Calculated properties

crystal & symmetry & theory & result \\
\hline
Ti4AlSiN2 & P-6m2 & v2-sregTM & density of electronic states g(E) within roughly 0.2 eV on either side of the Fermi level 0.451 states/eV per atom \\
tetra-auricupride (AuCu) & - & GW (G₀W₀@PBE) & density of electronic states g(E) within roughly 0.2 eV on either side of the Fermi level 0.305 states/eV per atom \\
Ti4IrZn & P4/mmm & PBEsol+SOC & density of electronic states g(E) within roughly 0.2 eV on either side of the Fermi level 0.678 states/eV per atom \\
Ag2ScSn & P4/mmm & WC+SOC & density of electronic states g(E) within roughly 0.2 eV on either side of the Fermi level 0.610 states/eV per atom; mean Fermi velocity ⟨v_F⟩ 5.117 10⁵ m/s \\